Calculations on Al on Si's site next to a vacancy of N in beta-Si3N4 (P63/m) (charge +1, spin 1/2, on the N site with 3 Si at a mean 1.73 Å, about Cs symmetry, nucleus: N with 3 Si at 1.69 to 1.76 Å, 1.69 Å from the atom with the most spin, mean of 2 alike, the higher in isotropic coupling's size of 2 such) with HSE (remark: this charge is never the stable one) yield an atomic p spin population ρ_p (PAW sphere) of 0.019 electrons.

With HSE, we obtain for selenium on the oxygen site in α-quartz silicon dioxide (P3221) (charge -1, spin 1/2, about C1 symmetry, nucleus: O with 2 Si at 1.60 to 1.61 Å, 3.47 Å from the atom with the most spin) (remark: this charge is never the stable one) an atomic p spin population ρ_p (PAW sphere) of 0.003 electrons.

Calculations on a hafnium–oxygen divacancy (V_Hf–V_O) in ferroelectric orthorhombic hafnium dioxide (charge -3, spin 1/2, on the O site with 3 Hf at a mean 2.10 Å, about C1 symmetry, nucleus: O with 4 Hf at 2.07 to 2.25 Å, 5.41 Å from the atom with the most spin) with HSE (remark: the electron may be partly the host's own) yield an atomic p spin population ρ_p (PAW sphere) of 0.008 electrons.